DFT results

In4TeSe2S (space group No. 42); HSE; theoretical smallest direct gap: 0.390 eV
La2BiAl3O9 (space group No. 65); PBE0@PBE (remark: doubtful: the step to a band edge, which was taken from another method's bands, may not hold here); theoretical smallest direct gap: 5.786 eV